First-principles data

## CdZnSSe [R3m], (11-20) surface, 8.2 Å film
GGA-PBE results
surface energy: 0.2 J/m2

## Hf<sub>3</sub>Si<sub>2</sub> [No. 127]
r2SCAN+rVV10 results
calculated band gap: 0.0 eV

## monoclinic InSe
r2SCAN+D3(BJ) results
calculated smallest direct gap: 1.620 eV
experiment: InSe (rhombohedral, R3m): smallest direct gap 1.35 eV

## marcasite-type RuSb<sub>2</sub>, Bi-for-Sb substitution (Bi<sub>Sb</sub>), 1 in 16
GGA-PBE results
remark: doubtful: it includes the strain energy of another functional's geometry
substitution energy: 0.6 eV